r2SCAN predicts that Fe$_{\mathrm{i}}$ in B-ditantalum pentoxide (#15) (remark: a lower state may be missing) has a number of singly occupied orbitals in the +5 charge state of 3, a number of singly occupied orbitals in the +3 charge state of 5, a number of singly occupied orbitals in the +2 charge state of 4, a number of singly occupied orbitals in the +1 charge state of 3, a number of singly occupied orbitals in the 0 charge state of 2 and a local magnetic moment on the Fe atom in charge state +5, within its PAW sphere of 2.42 μ_B.
HSE06-D3(BJ)//r2SCAN+rVV10 gives WCl5 adsorbed on a full inhibitor layer of acetylacetone (enol) (bound by Hacac + NH2* → C5H7O2* + NH3; 3.4 per nm²), less one molecule per cell, on amorphous Si$_3$N$_4$ surface with 4.3 NH$_2$ nm⁻² and 4.3 NH nm⁻² (1.16 nm² cell) (remark: not checked against measurements; one patch of a glass that a learned potential made; the slab has a lower form) a molecular ΔE$_{ads}$ (negative for binding) of -1.65 eV.
r2SCAN+rVV10 predicts that wurtzite GaN with Yb on 16.7% of the cation sites (stress-free, one quasi-random Ga40Yb8N48 cell, uniform polarization reversal through the layered hexagonal structure) (remark: this method missed its lab check; real films switch at far lower fields) has a homogeneous-switching coercive field from the path's steepest slope, forward of 30.7 MV/cm and a backward-switching intrinsic E$_c$, from the steepest gradient of the energy–polarization path of 30.7 MV/cm.
r2SCAN+rVV10 predicts that an adatom of Bi on free-standing monolayer 1T-PtS2 (remark: depends on the cell's size; not checked against measurements) has an uncharged defect formation energy with solid bismuth as the reservoir of 1.73 eV.
scalar-relativistic MP2 predicts that a pair of neutral Fe and Br atoms in vacuum (lowest electronic state found, relative to the separate atoms) (remark: not checked against measurements) has an interaction energy at a separation of 0.9 Å of 172.2 eV, an interaction energy at a separation of 1 Å of 103.2 eV, an interaction energy at a separation of 1.1 Å of 64.61 eV, an interaction energy at a separation of 1.2 Å of 40.22 eV, an interaction energy at a separation of 1.3 Å of 24.59 eV and an interaction energy at a separation of 1.4 Å of 14.37 eV.
CCSD(T)//ωB97X-D3(BJ) gives the gas-phase silylation reaction AlCl3 + SiH4 → Al(SiH3)Cl2 + HCl (remark: not checked against measurements) a heat of reaction ΔH at 298 K of 141.8 kJ mol⁻¹.
r2SCAN gives vacancy-mediated migration of ruthenium in elemental tantalum (Ta) (#229) (on Ta's site, paired with a vacancy of Ta) (remark: not checked against measurements) a 3D migration barrier of 1.99 eV, an energy of the highest solute–vacancy exchange transition state above the lowest-energy solute–vacancy pair of 1.99 eV and a solute–vacancy binding energy (positive = attractive) of 0.27 eV.
one-shot HSE06 on r2SCAN+rVV10 orbitals and geometries gives a free-standing (11-20) film of 4 cation layers cut from hexagonal (P-3m1) La2O3 (indexed on a 3.9 × 3.9 × 6.1 Å cell, bare) (remark: this method missed its lab check; the k-mesh can miss a band edge) a depth of the bulk valence band maximum below the average of the two surface vacuum levels of 5.01 eV.
HISS predicts that an N dangling bond (backed by three Ga) near the interface of SiO2 on GaN(1-100) (0.8 Å into the GaN from interface 1, total charge 0, reaction: N• + H2 → N-H + H) (remark: one path at one site in one model; the products have a lower arrangement; not checked against measurements) has a reverse activation energy of 0.65 eV and a reaction energy, ΔE of -0.48 eV.
optB88-vdW//rev-vdW-DF2 predicts that the reaction cyclo[CH2CH2CH2CH2CH2CH]* → cyclo[CH2CH2CH2CH2CHCH]* + H* on Si-terminated hexagonal MoSi2(10-11) (remark: the same calculation in rev-vdW-DF2 missed its lab check) has an activation energy from the adsorbed reactant of 1.50 eV.
ωB97M-V/SMD//B3LYP-D4 predicts that the aqueous cleavage of the Si-Br bond of SiH(SiH3)2-Br (a cluster model of silicon after a halogen's etch) by water (3 further explicit waters, in pure water, associative path) (remark: this method missed its lab check) has a Gibbs free energy of the reactant complex relative to the separated reactants at 25 °C of 18.0 kJ mol⁻¹, a ΔG(separated reactants → intermediate adduct) at 25 °C of 9.0 kJ mol⁻¹, a ΔG(TS2, Si–Br cleavage + H transfer) vs. separated reactants at 25 °C of 9.3 kJ mol⁻¹ and a product-complex free energy at 25 °C, referenced to the free reactants of -4.8 kJ mol⁻¹.
LAK on r2SCAN geometries predicts that an In atom (bonded to 6 O; 3.43 Å from the defect) at an O vacancy holding two H (charge 0; as two H on metals; the missing O was bonded to 3 Ga; nearest metals Ga at 1.6 Å, Ga at 2.1 Å, Ga at 2.8 Å, Ga at 2.9 Å and Zn at 3.3 Å) in a-InGaZnO$_4$ (cooling rate 3 K/ps) (remark: such values missed their lab check, which had only other elements; a learned potential made the glass; includes a lasting rearrangement of the glass) has a C_Q(¹¹⁵In) of -154 MHz.